* La2YSbP (Pmc21): MN15-L density of states within about 0.4 eV of the Fermi energy 0.799 states/eV per atom
* Si$_{8}$C$_{7}$Ge (Pmm2, orthorhombic): r²SCAN-L density of states within about 0.4 eV of the Fermi energy 0.065 states/eV per atom
* Al$_{2}$LaBaO$_{6}$ (Fm-3m, cubic), lanthanum-site potassium, substituted fraction x = 1/4: r2SCAN (remark: doubtful: the average over energy may be far from the value at the Fermi level itself, and can even change the other way) density of states within about 0.4 eV of the Fermi energy 0.701 states/eV per atom
* MoTaCN (P-3m1, trigonal), carbon-site boron, substituted fraction x = 1/8: r2SCAN density of states within about 0.4 eV of the Fermi energy 0.300 states/eV per atom
* SnZn$_{8}$Cu$_{4}$ (C2/m, monoclinic): PBEsol density of states within about 0.4 eV of the Fermi energy 0.295 states/eV per atom
* omega-tungsten diboride, tungsten-site bismuth, with 25% bismuth: MS1 density of states within about 0.4 eV of the Fermi energy 0.233 states/eV per atom
* enargite-type Cu$_{3}$SbS$_{4}$, sulfur-site arsenic (site 2 of 3), substituted fraction x = 1/16: SOGGA11 density of states within about 0.4 eV of the Fermi energy 0.339 states/eV per atom
* Ga$_{2}$RuCa (R-3m, rhombohedral), ruthenium-site silver, substituted fraction x = 1/8: HSEsol density of states within about 0.4 eV of the Fermi energy 0.341 states/eV per atom
* CaLa2CoBi (P2/m): r²SCAN+SOC density of states within about 0.4 eV of the Fermi energy 0.548 states/eV per atom
* Sc2Mn3Al (R-3m), neutral Mn vacancy, 24-atom cell: r2SCAN density of states within about 0.4 eV of the Fermi energy 0.925 states/eV per atom
* Nb$_{4}$Ti$_{2}$ZrHfGe$_{4}$ (Amm2, orthorhombic): BEEF-vdW density of states within about 0.4 eV of the Fermi energy 0.574 states/eV per atom
* NbBa$_{5}$N$_{4}$F$_{2}$ (Amm2, orthorhombic), nitrogen-site carbon (4-fold site), substituted fraction x = 1/16: HISS density of states within about 0.4 eV of the Fermi energy 0.161 states/eV per atom
* Al$_{2}$PdPt$_{8}$ (P-1, triclinic), neutral platinum-site vacancy (site 4 of 4), 33-atom simulation cell: SOGGA density of states within about 0.4 eV of the Fermi energy 0.743 states/eV per atom
* β1-AlCu$_{3}$, aluminum-site chromium, substituted fraction x = 1/8: MS-PBEl density of states within about 0.4 eV of the Fermi energy 0.274 states/eV per atom, spin polarization ratio near the Fermi energy -0.62 %, cell spin magnetic moment 3.999 Bohr magnetons, highest spin magnetic moment among all atomic sites 3.556 Bohr magnetons
* AlNiRu$_{2}$Ti$_{2}$ (P3m1, trigonal): PBEsol density of states within about 0.4 eV of the Fermi energy 0.734 states/eV per atom
* Pt$_{3}$S$_{4}$Te$_{2}$ (C2/m, monoclinic), tellurium-site antimony, substituted fraction x = 1/6: rVV10 density of states within about 0.4 eV of the Fermi energy 0.292 states/eV per atom